{"compound": "PdAuSn8", "space_group": "C222", "system": "under biaxial strain of -1.5% in the (001) plane", "method": "GGA-PBEsol", "average in-plane normal stress (+ tensile, − compressive) [GPa]": -1.717}
{"compound": "CdCuAl4O8", "space_group": "F-43m", "system": "+2% biaxial strain in the (001) plane, other dimensions held", "method": "vdW-DF", "remark": "doubtful", "DOS within ~0.4 eV of EF [states/eV per atom]": 0.250, "spin polarisation of the electronic states near the Fermi level [%]": -70.89}